{"compound": "Al4Co2Mn", "space_group": "R-3m", "method": "GGA-PBEsol", "net magnetic moment [μB/atom]": 0.44}
{"compound": "InIrCa2O6", "space_group": "C2/m", "method": "LDA", "net magnetic moment [μB/atom]": 0.16}
{"compound": "Ni4Co", "space_group": "I4/mmm", "system": "on the lattice of RhNi4", "method": "HSE", "net magnetic moment [μB/atom]": 1.08}
{"compound": "Fe2Y4Mg3", "space_group": "P2/m", "method": "r2SCAN+SOC", "net magnetic moment [μB/atom]": 0.34}
{"compound": "Ga2Mn", "space_group": "P4/mmm", "method": "r2SCAN+SOC", "net magnetic moment [μB/atom]": 0.70}
{"compound": "VZr2S4Se2", "space_group": "P3m1", "system": "at 6 GPa", "method": "r2SCAN+rVV10", "net magnetic moment [μB/atom]": 0.10}
{"compound": "L12 Co3Ti", "space_group": "Pm-3m", "system": "+3% biaxial strain in the (110) plane, other dimensions held", "method": "LDA", "net magnetic moment [μB/atom]": 0.09}
{"compound": "MnAgF3", "space_group": "Pm-3m", "system": "on the lattice of AgZnF3", "method": "r2SCAN+SOC", "net magnetic moment [μB/atom]": 0.97}
{"compound": "MnAl4", "space_group": "I4/m", "method": "HSE12s", "net magnetic moment [μB/atom]": 0.79}
{"compound": "CuEuSCl", "space_group": "P4/nmm", "method": "r²SCAN", "net magnetic moment [μB/atom]": 1.75}
{"compound": "MnPt7", "space_group": "I4/mmm", "system": "+1.5% uniaxial strain along [001]", "method": "SOGGA11", "net magnetic moment [μB/atom]": 0.00}
{"compound": "MnFe5CoNi", "space_group": "Immm", "system": "-1.5% biaxial strain in the (001) plane", "method": "r²SCAN", "net magnetic moment [μB/atom]": 2.37}
{"compound": "manganese diselenide (MnSe2)", "space_group": "R-3m", "method": "HSE", "net magnetic moment [μB/atom]": 1.00, "experiment": "MnSe2 (P-3m1): saturation moment per atom 1.3 μB (monolayer, film, approximate, MBE-grown on GaSe-seeded GaAs)"}
{"compound": "Pd5Fe2", "space_group": "C2/c", "system": "-0.8% uniaxial strain along [010]", "method": "GGA-PBEsol", "net magnetic moment [μB/atom]": 1.13}
{"compound": "CoIn2TiO6", "space_group": "R3", "system": "+2.25% biaxial strain in the (0001) plane, other dimensions held", "method": "HSE", "net magnetic moment [μB/atom]": 0.30}
{"compound": "VPt3S3Se5", "space_group": "P3m1", "method": "rVV10+SOC", "net magnetic moment [μB/atom]": 0.10}
{"compound": "Ni6Pd2Pt", "space_group": "C2/m", "method": "r²SCAN", "net magnetic moment [μB/atom]": 0.62}
{"compound": "Al4AgNiCo2", "space_group": "Pmm2", "method": "GGA-PBEsol", "net magnetic moment [μB/atom]": 0.00}
{"compound": "NpAsS", "space_group": "P4/nmm", "method": "r²SCAN", "net magnetic moment [μB/atom]": 1.27}
{"compound": "Fe4CoNi15", "space_group": "P4/mmm", "system": "-2% uniaxial strain along [110]", "method": "GGA-PBEsol", "net magnetic moment [μB/atom]": 1.13}
{"compound": "NiPtRhMn", "space_group": "Pmmm", "method": "r²SCAN", "net magnetic moment [μB/atom]": 1.26}
{"compound": "EuHCl", "space_group": "P4/nmm", "system": "+1% uniaxial strain along [110], other dimensions held", "method": "r²SCAN", "net magnetic moment [μB/atom]": 2.33}
{"compound": "MnMg3O4", "space_group": "Cmmm", "system": "on the lattice of Mg3CuO4", "method": "AM05", "net magnetic moment [μB/atom]": 0.62}
{"compound": "Ni5Au2Rh4", "space_group": "P-1", "method": "HSE", "remark": "doubtful: the cell isn't fully relaxed", "net magnetic moment [μB/atom]": 0.87}